Simulation summary

crystal & symmetry & case & theory & result \\
\hline
monoclinic BiAsN & Cm & - & r2SCAN and r2SCAN+rVV10 & max. EO coefficient r$_{ij}$ 6.22 pm/V; largest EO figure of merit n³r 289 pm/V; max. EO figure of merit n³r/ε$_r$ (ε$_r$ parallel to the field) 23.6 pm/V \\
tetragonal LaAlO$_3$ & I4/mcm & electron transport & r2SCAN+SOC & Seebeck coefficient (1e+18 cm⁻³ doping, 900 K) -569 μV/K; Seebeck coefficient (1e+19 cm⁻³ doping, 900 K) -372 μV/K; Seebeck coefficient (1e+20 cm⁻³ doping, 900 K) -186 μV/K; Seebeck coefficient (1e+21 cm⁻³ doping, 900 K) -66 μV/K \\